DFT results

| Compound | Symmetry | System | Theory | Computed energy band gap [eV] |
|---|---|---|---|---|
| RuCo2GeSi2 | Amm2, no. 38 | +2% [001] uniaxial strain, lateral dimensions fixed | HSE | 0.0 |
| Y4AsP2Sb | P2/m, no. 10 | - | HSE | 0.0 |